oxygen vacancy near the a-Y2O3/a-SiO2 interface, 1.3 Å from interface 1 in a-Y2O3, coordinated by 4 Y by HSE06 (remark: one site in one model) => total spin moment in charge state +2 0.00 Bohr magnetons, minimum yttrium–yttrium separation across the vacancy in the +2 charge state 3.76 Å
H interstitial near the Ge(110) interface with GeO2, within amorphous GeO2, 1.8 Å off interface 2, attached to 1 O in charge state q = +1, to 1 O in charge state q = -1 by HSE06 (remark: one site in one model; the H stays a proton, with its electrons on the stack's own atoms) => total spin moment in charge state 0 1 Bohr magnetons, closest-neighbor bond length of the H atom, to O, charge state 0 0.974 Å, IAO-based partial atomic charge on H at total charge 0 0.39 e, highest Hirshfeld atomic spin density, on Ge, q = 0 0.40 Bohr magnetons
excess Sc atom in a SiC:H dielectric with 42% H, charge state +1, averaged over cells by r2SCAN (remark: the glass is a bond-switching model) => total spin moment at the transition state (TS) of the hop 0.0 Bohr magnetons, closest-atom distance from Sc in the transition-state configuration for migration 1.86 Å, strain energy of the glass at the transition state of migration 3.14 eV
C_O-H complex near the a-Al2O3/a-InGaZnO4 interface, 3.5 Å from interface 2 on the amorphous InGaZnO4 side by HSE06 (remark: one site in one model; the passivant doesn't stay bonded at the defect) => total spin moment in charge state +5 0.00 Bohr magnetons
V_N–2F complex near the SiO2/GaN(1-100) interface, depth in GaN = 0.5 Å, relative to interface 1 by HSE06 (remark: one site in one model; its depth differs with its charge) => total spin moment in charge state -1 0.00 Bohr magnetons
interstitial O near the interface of SiO2 on Si0.5Ge0.5(001) strained to Si, within amorphous SiO2, 0.3 Å off interface 1, attached to 2 Si in charge state q = 0, to 2 Si in charge state q = -2 by HSE06 (remark: one site in one model) => total spin moment in charge state 0 0.00 Bohr magnetons, closest-neighbor bond length of the O atom, to Si, charge state 0 1.608 Å, IAO-based partial atomic charge on O at total charge 0 -0.90 e
O interstitial near the Ge(001) interface with Al2O3, 0.1 Å into the amorphous Al2O3 from interface 2, the lower (001) face of Ge against Al2O3, bonded to 1 Al + 2 Ge at charge 0, bonded to 2 Ge at charge -2 by HSE06 (remark: one site in one model; the defect moves or rebonds away from this site) => total spin moment in charge state 0 0.00 Bohr magnetons, closest-neighbor bond length of the O atom, to Ge, charge state 0 1.814 Å, IAO-based partial atomic charge on O at total charge 0 -0.78 e
Si_C near the SiO2/4H-SiC heterointerface, model 3 with both polar faces, 5.8 Å inside 4H-SiC from interface 2, where its C face (000-1) meets SiO2, site bonded to 4 Si by HSE06 (remark: one site in one model) => total spin moment in charge state 0 0.00 Bohr magnetons, Si–Si bond length, the shortest bond of the Si atom, in charge state 0 2.139 Å, IAO-based partial atomic charge on Si at total charge 0 -0.25 e